Calculated properties

| compound | symmetry | theory | electrons per atom (filled shells, Mo 4d) | band centre from the valence band top (filled shells, Mo 4d) [eV] | electrons per atom (filled shells, P 3p) | band centre from the valence band top (filled shells, P 3p) [eV] | electrons per atom (filled shells, O 2p) | band centre from the valence band top (filled shells, O 2p) [eV] |
|---|---|---|---|---|---|---|---|---|
| MoO(PO4) | Cc | r²SCAN+U | 3.5 | -4.86 | 1.0 | -6.31 | 4.9 | -4.08 |